Simulation summary

β-Si3N4(0001) (NH2: 6.0/nm², NH: 6.0/nm²), reaction N-GaMe2* + NH3 + NH3 → N-GaMe(NH2)* + CH4 + NH3 (co-reactant's ligand exchange; following N-H* + GaMe3 → N-GaMe2* + CH4; the grafted Ga is bonded to one N and one NH2 of the surface), slab area 1.50 nm² per cell | r2SCAN+rVV10 (remark: other bonds change too) | length of the newly formed Ga–N bond in the product: 1.82 Å